Simulation summary

dangling bond on a Ga atom back-bonded to two As and one O, near the interface between Al2O3 and In0.5Ga0.5As(001) terminated by cations, 0.5 Å into the In0.5Ga0.5As from interface 1, the upper cation-terminated (001) face of In0.5Ga0.5As against Al2O3, total charge 0, reaction: Ga-H + H2O → Ga-OH + H2 by r2SCAN (remark: one path at one site in one model; not checked against measurements) → energy of the reaction's starting structure, taking the isolated uncharged passivated site plus H2O in vacuum as zero -0.39 eV, transition-state energy relative to the isolated neutral passivated site and gas-phase H2O 0.77 eV
near-interface arsenic dangling bond (backed by two gallium atoms and one aluminum atom) in a stack of Al2O3 on arsenic-terminated GaAs(001), 1.0 Å into the GaAs from interface 2, the lower As-terminated (001) face of GaAs against Al2O3, total charge 0, reaction: As-H + H2O → As-OH + H2 by r2SCAN+rVV10 (remark: one path at one site in one model; not checked against measurements) → energy of the reaction's starting structure, taking the isolated uncharged passivated site plus H2O in vacuum as zero -0.31 eV, FS energy vs. lone neutral passivated center and H2O(g) -0.53 eV
O3≡Si• dangling bond near the SiO2/Si0.5Ge0.5(001) interface, with the Si0.5Ge0.5 pseudomorphically strained to Si, 3.6 Å into the amorphous SiO2 from interface 2, total charge 0, reaction: Si-F + H2O → Si-OH + HF by r2SCAN+rVV10 (remark: one path at one site in one model; not checked against measurements) → energy of the reaction's starting structure, taking the isolated uncharged passivated site plus H2O in vacuum as zero -0.44 eV, transition-state energy relative to the isolated neutral passivated site and gas-phase H2O 0.81 eV